DFT results

Ni8Sn (#139)
functional: DFT-r2SCAN
density: 9.48 g/cm³
energy above competing phases: 54 meV/atom
cohesive energy: 4.50 eV/atom
states at Fermi level: 1.03 per eV per atom

Zn3BeS4 (#160)
functional: r2SCAN+rVV10
density: 3.82 g/cm³
energy above competing phases: 35 meV/atom
cohesive energy: 3.65 eV/atom

SrCuGe3 (#65)
functional: DFT-r2SCAN
density: 5.98 g/cm³
energy above competing phases: 74 meV/atom
cohesive energy: 3.77 eV/atom
states at Fermi level: 0.32 per eV per atom

Ca8Y7Bi8TiSe32 (C2/m)
functional: HSEsol
density: 5.50 g/cm³
energy above competing phases: 33 meV/atom

Ag3PdF6 (#14)
functional: DFT-r2SCAN
density: 6.26 g/cm³
energy above competing phases: 8 meV/atom
cohesive energy: 3.12 eV/atom

Hf2TaGe2 (#127)
functional: DFT-r2SCAN
density: 12.70 g/cm³
energy above competing phases: -7 meV/atom
cohesive energy: 6.39 eV/atom
states at Fermi level: 0.33 per eV per atom

Sr9Ni7O21 (#167)
functional: r2SCAN+U
density: 5.49 g/cm³
energy above competing phases: 3 meV/atom

maricite-type NaNiPO4
functional: r2SCAN+U
density: 3.99 g/cm³
energy above competing phases: -2 meV/atom

RbK3Os2O6 (P-3)
functional: DFT-r2SCAN
density: 4.22 g/cm³
energy above competing phases: 49 meV/atom
cohesive energy: 4.48 eV/atom

Sc36Ru24Zn12C (#42), without spin polarization
functional: DFT-r2SCAN
density: 6.48 g/cm³
cohesive energy: 4.96 eV/atom
states at Fermi level: 0.559 per eV per atom

Sc3Fe8Al (#156)
functional: DFT-r2SCAN
density: 5.94 g/cm³
energy above competing phases: 43 meV/atom
cohesive energy: 4.56 eV/atom
states at Fermi level: 0.60 per eV per atom

Tl3VO4 (#44)
functional: DFT-r2SCAN
density: 7.68 g/cm³
energy above competing phases: 7 meV/atom
cohesive energy: 4.45 eV/atom

ZnBe2Te3 (#9)
functional: DFT-r2SCAN
density: 5.26 g/cm³
energy above competing phases: 9 meV/atom
cohesive energy: 3.13 eV/atom

CsGdSiS4 (P212121)
functional: DFT-r2SCAN
density: 3.84 g/cm³
energy above competing phases: -50 meV/atom
cohesive energy: 4.69 eV/atom
measured: CsGdSiS4 (orthorhombic): density 3.922 g/cm³ (X-ray density)

Ti2Be3Zn (#194)
functional: DFT-r2SCAN
density: 4.35 g/cm³
energy above competing phases: 11 meV/atom
cohesive energy: 3.96 eV/atom
states at Fermi level: 0.40 per eV per atom

Mn17Fe13O40 (#2)
functional: r2SCAN+U
density: 4.90 g/cm³
energy above competing phases: 11 meV/atom

B2 HfCo (#221), without spin polarization
functional: DFT-r2SCAN
density: 12.86 g/cm³
cohesive energy: 5.77 eV/atom
states at Fermi level: 1.11 per eV per atom

AgCuCdSiTe4 (#82)
functional: DFT-r2SCAN
density: 5.75 g/cm³
energy above competing phases: 10 meV/atom
cohesive energy: 2.92 eV/atom

OsPt15Si8 (F-43m)
functional: DFT-r2SCAN
density: 15.11 g/cm³
energy above competing phases: -9 meV/atom
cohesive energy: 6.19 eV/atom
states at Fermi level: 0.23 per eV per atom

TaNi9Sb2 (P4/mmm)
functional: DFT-PBEsol
density: 10.73 g/cm³
energy above competing phases: 18 meV/atom
states at Fermi level: 0.94 per eV per atom

SrYCl5 (#15)
functional: DFT-r2SCAN
density: 3.44 g/cm³
energy above competing phases: 24 meV/atom
cohesive energy: 4.47 eV/atom

Ag8Hg7MoSb8Se16 (#1)
functional: r2SCAN+rVV10
density: 7.22 g/cm³
cohesive energy: 2.62 eV/atom
states at Fermi level: 0.04 per eV per atom

AgZn2InTe4 (#82)
functional: DFT-r2SCAN
density: 5.76 g/cm³
energy above competing phases: 8 meV/atom
cohesive energy: 2.62 eV/atom

Ag2HgGeTeS3 (Cm)
functional: DFT-r2SCAN
density: 5.92 g/cm³
energy above competing phases: 37 meV/atom
cohesive energy: 2.87 eV/atom